[r2SCAN] monoclinic Na₂SnIr₂S₆ [C2/m, #12]: electron effective mass along [010] = 1.8 m_0, m_e* at 4° from a = 2.4 m_0, effective electron mass at 4° to the ab-plane normal = 4.0 m_0
[r²SCAN+rVV10] C28H37N3O9 [P1]: electron effective mass along [010] = 3.1 m_0, m_e*[100] = 34 m_0
[r²SCAN+rVV10] tetragonal CsRbK₂OCl₂ [I4mm, #107]: effective mass of conduction electrons within the a–b plane = 0.46 m_0, electron effective mass along the c axis = 0.52 m_0
[r²SCAN+rVV10] monoclinic LiSr₂CeTe₄ [P2/m, #10]: effective electron mass m*_e (∥ [101]) = 0.42 m_0, electron effective mass along [010] = 0.52 m_0, effective electron mass m*_e (∥ [101̄]) = 4.2 m_0
[r²SCAN+U] CrPO4 [Imma]: electron effective mass along the c axis = 2.5 m_0, m_e*[100] = 4.1 m_0
[r²SCAN+rVV10] RbAgThTe3 [Cmcm]: m_e*[100] = 0.47 m_0, electron effective mass along [010] = 1.5 m_0, electron effective mass along the c axis = 2.3 m_0
[r²SCAN+rVV10] trigonal Rb₃NaMg₂Br₈ [P3̄m1, #164]: effective mass of conduction electrons within the a–b plane = 0.37 m_0, electron effective mass along the c axis = 0.35 m_0
[r²SCAN+rVV10] rhombohedral Sr₂BiBr [R3̄m, #166]: effective mass of conduction electrons within the a–b plane = 0.22 m_0, electron effective mass along the c axis = 0.28 m_0
[r²SCAN+U+rVV10] SrMnInCl5 [C2/c]: effective electron mass at 15° to the ab-plane normal = 1.0 m_0, m_e* at 15° from a = 2.2 m_0, electron effective mass along [010] = 7.0 m_0
[r²SCAN+rVV10] tetragonal BaSrTe₄ [P4/nbm, #125]: effective mass of conduction electrons within the a–b plane = 0.33 m_0, electron effective mass along the c axis = 2.1 m_0
[r²SCAN+rVV10] triclinic C₁₄H₁₉NO₄ [P1̄, #2]: effective mass of electrons at an angle of 18° to [11̄0] = 2.5 m_0, effective mass of electrons at an angle of 20° to [110] = 5.9 m_0
[r²SCAN+rVV10] BaPrAgSe2S [Cmcm]: m_e*[100] = 0.39 m_0, electron effective mass along [010] = 0.77 m_0, electron effective mass along the c axis = 0.96 m_0
[r²SCAN+rVV10] triclinic C₂₆H₃₈Cl₂N₂O₄Ru₂ [P1̄, #2]: effective mass of electrons at an angle of 2° to [101̄] = 2.7 m_0, effective mass of electrons at an angle of 24° to [11̄0] = 11 m_0, effective mass of electrons at an angle of 10° to [111] = 30 m_0
[r²SCAN+rVV10] monoclinic C₁₁H₈Br₂ [P2₁, #4]: effective mass of electrons at an angle of 20° to [101] = 2.7 m_0, effective mass of electrons at an angle of 14° to [101̄] = 3.1 m_0, electron effective mass along [010] = 6.5 m_0
[r²SCAN+rVV10] monoclinic BaHfSe₃ [C2/c, #15]: effective mass of electrons at an angle of 21° to [101] = 0.13 m_0, electron effective mass along [010] = 0.19 m_0, effective mass of electrons at an angle of 15° to [101̄] = 0.49 m_0
[r2SCAN] rhombohedral Tl₆MoO₁₂ [R3̄, #148]: effective mass of conduction electrons within the a–b plane = 0.20 m_0, electron effective mass along the c axis = 0.18 m_0
[r²SCAN+rVV10] orthorhombic Sr₅Si₂P₆ [Pbam, #55]: electron effective mass along the c axis = 0.15 m_0, electron effective mass along [010] = 0.60 m_0, m_e*[100] = 0.83 m_0
[r²SCAN+U] orthorhombic MnSeO₄ [Pnma, #62]: m_e*[100] = 0.44 m_0, electron effective mass along the c axis = 0.52 m_0, electron effective mass along [010] = 0.61 m_0
[r2SCAN] Pb3Ga10GeO20 [C2/m]: effective mass of electrons at an angle of 6° to [101̄] = 0.59 m_0, effective electron mass at 21° to the ab-plane normal = 0.89 m_0, electron effective mass along [010] = 1.1 m_0
[r2SCAN] rhombohedral Na₂LiRhCl₆ [R3, #146]: effective mass of conduction electrons within the a–b plane = 13 m_0, electron effective mass along the c axis = 11 m_0
[r²SCAN+U] Fe3V2W(PO4)6 [R3]: effective mass of conduction electrons within the a–b plane = 36 m_0, electron effective mass along the c axis = 22 m_0
[r2SCAN] monoclinic Li₂ZrGeS₄ [P2/m, #10]: electron effective mass along [010] = 0.30 m_0, effective electron mass m*_e (∥ [101]) = 0.66 m_0, effective electron mass m*_e (∥ [101̄]) = 6.5 m_0
[r²SCAN+rVV10] C11H10Br2O2 [P-1]: effective mass of electrons at an angle of 13° to [011] = 4.3 m_0, effective mass of electrons at an angle of 21° to [11̄1] = 6.5 m_0, effective mass of electrons at an angle of 20° to [111̄] = 14 m_0
[r2SCAN] monoclinic Al₂O₃ [C2/m, #12]: electron eff. mass (16° off the (100) normal) = 0.40 m_0, electron effective mass perpendicular to that direction = 0.41 m_0
[r2SCAN] Li2Ti2O5 [C2/m]: electron effective mass along [010] = 1.3 m_0, m_e* at 2° from a = 2.8 m_0, effective electron mass at 2° to the ab-plane normal = 25 m_0
[r2SCAN] SrCu2F8 [I-4]: effective mass of conduction electrons within the a–b plane = 12 m_0
[r2SCAN] orthorhombic Na₂BeCl₄ [Pnma, #62]: electron effective mass along [010] = 0.44 m_0, electron effective mass along the c axis = 0.46 m_0, m_e*[100] = 0.47 m_0
[r2SCAN] monoclinic SrHClF₂ [P2₁/m, #11]: electron eff. mass (6° off the (100) normal) = 0.51 m_0, electron effective mass perpendicular to that direction = 0.48 m_0
[r²SCAN+rVV10] RbUS4 [C2/c]: effective electron mass at 2° to the ab-plane normal = 6.3 m_0, m_e* at 2° from a = 17 m_0
[r²SCAN+rVV10] triclinic C₂₆H₂₂Ag₂F₁₄O₄S₂ [P1̄, #2]: m_e* at 7° from a = 3.6 m_0, effective mass of electrons at an angle of 5° to the crystallographic c axis = 12 m_0
[r2SCAN] monoclinic Pr₂ZnPdO₆ [P2₁/c, #14]: effective electron mass at 4° to the ab-plane normal = 1.4 m_0, electron effective mass along [010] = 1.4 m_0, m_e* at 4° from a = 1.9 m_0
[r²SCAN+rVV10] monoclinic C₃H₄CuN₃S [P2₁/c, #14]: electron effective mass along [010] = 1.9 m_0, electron eff. mass (8° off the (100) normal) = 2.6 m_0, effective mass of electrons at an angle of 8° to the crystallographic c axis = 2.9 m_0